Simulation summary

Q: What does MACE-MPA-0 (machine-learned potential) give for rhombohedral ordered LiTa0.5Nb0.5O3 (R3) (ordered R3 structure with 40% unlike-atom pairs)?
A: The E − E(R3 order, 70% unlike pairs) is 108.8 meV/atom.